* GaZnGeP₃ (Cm): a calculation of effective masses (r2SCAN on HSE06's structure, without spin-orbit coupling) average hole effective mass 0.33 mₑ, conduction-band density of states effective mass 0.42 mₑ, minimum directional electron effective mass 0.13 mₑ, effective electron mass mn* in the direction of largest mass 0.44 mₑ, interband spacing to the next-higher band at the electron band edge 1.07 eV, hole density-of-states effective mass 0.78 mₑ
* NaMgNbO4 (P3): DFT-HSE06 computed smallest direct band-gap energy Eg,dir 5.05 eV